Calculated properties

Within r2SCAN, Cs2Au3Tl [Pmma, orthorhombic] is found to have a states at the Fermi level per eV per atom of its element (Au 5d) of 0.010, a states at the Fermi level per eV per atom of its element (Tl 6s) of 0.027 and a states at the Fermi level per eV per atom of its element (Tl 6p) of 0.16.
CrMoO4 [Cmmm, orthorhombic] was studied in r²SCAN+U, where its shear modulus equals 121 GPa, its Young's modulus equals 311 GPa, its Poisson ratio equals 0.28, its density equals 5.54 g/cm³, its hydrostatic bulk modulus equals 238 GPa and its universal anisotropy index equals 1.4.